DFT results

Within r2SCAN+rVV10, the etch step (*O)3Si(NH2) + HCl(g) → (*O)2SiCl(NH2) + *OH (HCl breaking the Si-O back bond) on α-cristobalite SiO<sub>2</sub>(101) with 4.9 NH<sub>2</sub> per 100 Å² (1.63 nm² slab model) (remark: the surface is metastable, as it has a lower form) is found to have an E<sub>HOMO</sub> − E<sub>vac</sub> of the slab before reaction of -5.93 eV, a LUMO level of the slab before the etch step (E<sub>vac</sub> = 0) of -0.49 eV and a change in outward dipole moment per cell from the initial surface to the transition state of -0.55 e Å.